First-principles data

HSE06 gives the Si–vacancy complex (SiY–VY) in cubic Y2O3 (charge -1, spin 1/2, on the Y site with 6 O at a mean 2.28 Å and the Y site with 6 O at a mean 2.28 Å, about C1 symmetry, nucleus: Y with 6 O at 2.24 to 2.33 Å, 4.96 Å from the atom with the most spin) (remark: this charge is never the stable one; the isotropic part lacks core polarization) an A_iso(⁸⁹Y) of -1.05 MHz and an Y-89 axial HFCC b (A∥ = a_iso + 2b) of -0.41 MHz.
HSE06 gives the N–Y complex (NO–YZr) in HfZrO4 in Pc (polar orthorhombic phase, Hf and Zr in alternate (001) planes, charge +3, spin 1/2, on the O site with 1 Hf and 2 Zr at a mean 2.11 Å, about C1 symmetry, nucleus: Y with 7 O at 2.09 to 2.77 Å and 1 N at 2.35 Å, part of the defect, 2.35 Å from the atom with the most spin) (remark: the isotropic part lacks core polarization) an A_iso(⁸⁹Y) of -3.61 MHz and an Y-89 axial HFCC b (A∥ = a_iso + 2b) of -2.98 MHz.